Calculated properties

Task: estimate the HSE06 on r²SCAN+rVV10 geometries result for cadmium-doped tetragonal ZrO$_2$ (space group P42/nmc) with Cd on 6.25% of its cation sites and compensating vacancies on 3.12% of its O sites (zero stress, one Zr$_{30}$Cd$_2$O$_{62}$ special quasirandom structure (SQS)) (remark: not checked against measurements).
Answer: calculated band gap E$_g$ (counting any defect levels) 5.03 eV

Task: estimate the HSE06 result for Si on Ti's site in cubic SrTiO3 (space group Pm-3m) (remark: a further charge may be stable).
Answer: lowest value of q among the stable charge states 0.00 e

Task: estimate the PBEsol ΔSCF on r²SCAN+rVV10 geometries result for a Sn atom (in C8H25N4Sn; bonded to 4 N, and to O of the surface) of reacted Sn(NMe2)4 (turned into C8H25N4Sn (with H from the slab, on O)) on amorphous SiO2 with 4.1 OH per nm² (coverage 0.69 per nm²) (remark: its lab check passed, but had no case like this; one small patch, and a learned potential made the glass; the surface is metastable, as it has a lower form; its calibration, in a metal, may not carry over; other products may be lower).
Answer: Sn 3d5/2 binding energy (referenced to the vacuum level of the adsorbate-free surface, calibrated to one measured line) 491.85 eV

Task: estimate the PBEsol ΔSCF on r²SCAN+rVV10 geometries result for a Cl atom (in Cl3Si; bonded to Si; one of 3 alike) of reacted SiCl4 (split into Cl3Si (on Ge) and Cl (on Ge)) on Ge(100)-p(2×2) (clean, buckled dimers) (adsorbed at an areal density of 0.78/nm²) (remark: its lab check passed, but had no case like this; other products may be lower).
Answer: Cl 2p3/2 binding energy (referenced to the vacuum level of the adsorbate-free surface, calibrated to one measured line) 204.46 eV

Task: estimate the PBEsol result for the band of the Ge-H stretch of GeH bonded to two Ge (one mode per cell) at the reacting site after the step GeH3* → GeH* + H2(g) (at two bonded surface atoms (Ge-GeH3 and Ge-H)) on otherwise H-covered Si(110) (1.3 nm² cell) (remark: not checked against measurements; the product may have lower forms).
Answer: IR intensity per cell with the field normal to the surface 5.7 km/mol

Q: What does HSE06 on r²SCAN geometries give for an O atom (bonded to 2 Ga and 1 Zn at 1.81 to 1.96 Å) (the higher in coupling of 2 such) in InGaZnO$_4$ (amorphous, low density, 4.75 g/cm³) (quenched structure 5, no defects) (remark: such values missed their lab check; a learned potential made the glass)?
A: The NQCC C_Q for ¹⁷O is 5.24 MHz.

Q: What does scalar-relativistic r²SCAN give for a pair of neutral F and Ba atoms in vacuum (in the lowest electronic state located)?
A: The highest occupied molecular orbital energy at a separation of 1.8 Å is -2.66 eV.

Task: estimate the r2SCAN result for indium at the coincidence-lattice interface of copper (111) with the oxygen-terminated (0001) face of α-quartz SiO$_2$ (on the most open Cu position, 1 solute per 0.66 nm², 4:1 surface-cell ratio, 0° in-plane rotation, SiO$_2$ under 2.8% and 2.8% strain) (remark: not checked against measurements; an idealized interface, with no sites tried inside the SiO2; the solute relaxes over 1 Å off that site).
Answer: segregation energy relative to a substitutional site in bulk Cu (negative = favorable segregation) -0.91 eV

Q: What does optB88-vdW//rev-vdW-DF2 give for the (310) surface of CuAl$_2$ (copper dialuminide) (space group I4/mcm) (outer planes as cut: Cu2/Al/Al/Al at depths of 0.0/0.3/0.4/1.6 Å, axes: 6.0 × 6.0 × 4.9 Å) (remark: not checked against measurements)?
A: The electron work function is 4.38 eV.

Q: What does ωB97X-D3(BJ) give for gaseous InO⁻ (singlet, anion of: indium monoxide)?
A: The Hirshfeld charge q(In) is -0.25 e and the Hirshfeld charge q(O) is -0.75 e.

Task: estimate the r²SCAN+rVV10 result for one CO molecule in amorphous carbon hydrogenated to 36 at.% H (model composition C$_{96}$H$_{54}$) (at the bottleneck of one simulation cell, centered 1.75 Å from the nearest atom of the unperturbed glass, shortest guest–host contact O···H 1.78 Å) (remark: the glass is a bond-switching model; for the intact gas, which may also react with the glass).
Answer: distance covered in the barrier-crossing hop 3.3 Å, max. net displacement of a matrix atom in the diffusion jump 0.7 Å, E$_{TS}$ − E(shallower site) for that single hop at coarser settings 0.02 eV and barrier height of that single hop above the lower of its two minima, at coarser numerical settings 1.80 eV

Task: estimate the CCSD(T)-corrected RPA+rSE//r²SCAN+rVV10 result for acetic acid adsorbed on bare β-Si3N4(0001) (intact molecule, surface coverage 0.67 nm^-2) (remark: not checked against measurements; the cluster correction is less sure than usual; the surface is metastable, as it has a lower form; at best metastable, as a reacted form is lower in r2SCAN+rVV10).
Answer: energy of adsorption, negative when adsorption is favorable -2.40 eV

Q: What does r²SCAN+rVV10 give for an m-ZrO$_2$ (-111) slab in vacuum (P21/c, 6 cation layers) (adsorbate-free, 2 Al substituted for Zr and 1 O removed per 44 Å² cell, Al at surface cation sites) (remark: not checked against measurements; the k-mesh can miss a band edge)?
A: The ionization energy (IE) on the side nearer the dopant atoms is 6.68 eV, the far-side ionization potential (IP) is 6.56 eV, the dopant-side electron affinity is 3.07 eV, the electron affinity χ on the far side of the film is 2.96 eV and the calculated band gap E$_g$ (counting any surface states) is 3.60 eV.

Task: estimate the r²SCAN-D4//ωB97X-D3(BJ) result for gas-phase C$_2$F$_5$Cl fragmenting into C$_2$F$_5$ and atomic chlorine (parent molecule: chloropentafluoroethane) (remark: not checked against measurements).
Answer: bond dissociation energy (BDE) at 0 K 3.49 eV

Task: estimate the r²SCAN+rVV10 result for the reaction 1/2 H2(g) → H(surface) on H/Al(100) with 9.4 H atoms nm⁻² adsorbed on the originally clean surface (1.27 nm² slab cell) (remark: this method missed its lab check).
Answer: average ΔE of reaction over the coverage range from zero to the present coverage -0.05 eV and mean ΔE$_{rxn}$ from 6.3 nm⁻² up to this coverage -0.08 eV

Task: estimate the r²SCAN+rVV10//rev-vdW-DF2 result for the reaction O2* → 2 O* on Al-terminated RuAl(100) precovered with 16.7 O per nm² (slab cell with a surface area of 1.07 nm²) (remark: the same calculation in rev-vdW-DF2 missed its lab check on clean surfaces' barriers; the surface itself rearranges; the layer rearranges into a lower form than its reference; it may split as it lands; the layer has a lower arrangement that the search missed; the barrier may be too high, as the path starts above the reactants' lowest state; counts from the reactant's rearranged layer; the top may be too high, as its layer is in a higher form than the reactant's; no saddle was found on the path).
Answer: top of the proposed energy profile, referenced to the adsorbed reactant 0.37 eV